DFT results

We ran r2SCAN+rVV10 on the As$_2$Ge$_4$Te$_7$ (0001) surface (R-3m, No. 166) (outermost layer Te, subsurface As, from the bulk band edges) and found that its electron affinity is 4.18 eV. We ran r2SCAN+rVV10 on the Au$_3$F$_8$ (10-1) surface (P2$_1$/c, No. 14) (outermost layer F, subsurface AuF$_2$, from the bulk band edges) and found that its electron affinity is 6.41 eV. When the (10-1) surface of TcSbO2F8 (P21/c) (ending in 2 F over F, from the bulk band edges) is calculated with DFT-HSE06, the electron affinity is 6.51 eV. We ran DFT-r2SCAN on the B$_2$MgO$_6$Sr$_2$ (20-1) surface (C2/m, No. 12) (outermost layer O (out of BO), subsurface B (out of BO) and Sr, from the bulk band edges) and found that its electron affinity is 1.56 eV. When the (100) surface of K2Na(NH2)3 (P42/m) (ending in 2 H over 2 H, 2 N, 2 H, NaN (out of NaNH2) and 4 K, from the bulk band edges) is calculated with DFT-HSE06, the electron affinity is 2.10 eV. We ran DFT-HSE06 on the IrO$_9$V$_3$ (001) surface (C2/c, No. 15) (outermost layer a half-occupied layer of IrO, subsurface O, from the bulk band edges) and found that its electron affinity is 5.16 eV. When the (201) surface of Na2Ba2B10O17(OH)2 (C2) (ending in half a plane of Na2O2 over B, from the bulk band edges) is calculated with DFT-HSE06, the electron affinity is 0.54 eV. We ran DFT-r2SCAN on the (110) surface of Cu2Ga2TeSe3 (C2) (ending in Se over Ga and Se, from the bulk band edges) and found that its electron affinity is 4.56 eV. We ran DFT-r2SCAN on the Ba$_2$Co$_4$Nd$_2$O$_{11}$ (011) surface (Pmmm, No. 47) (outermost layer a half-occupied layer of O, subsurface O, from the bulk band edges) (remark: 4f levels left out) and found that its electron affinity is 4.68 eV. We ran r2SCAN+rVV10 on the AlNaTe$_2$ (100) surface (I4/mcm, No. 140) (outermost layer Te, subsurface NaAl, from the bulk band edges) and found that its electron affinity is 4.06 eV. We ran DFT-r2SCAN on the Er$_3$LaS$_6$ (30-1) surface (P2$_1$/m, No. 11) (outermost layer 2 S, subsurface S, from the bulk band edges) (remark: 4f levels left out) and found that its electron affinity is 4.92 eV. When the sodium tetrabromogallate (100) surface (Pnma, No. 62) (outermost layer 2 Br, subsurface Na, from the bulk band edges) is calculated with r2SCAN+rVV10, the electron affinity is 3.17 eV.